DFT results

## BaCuCrAs2 (I-4m2), (100)-oriented surface, film thickness 4.1 Å
MVS results
density of states within about 0.2 eV of the Fermi level: 0.285 states/eV per atom
spin polarisation near the Fermi level: 100 %
largest spin moment on one atom: 3.463 μB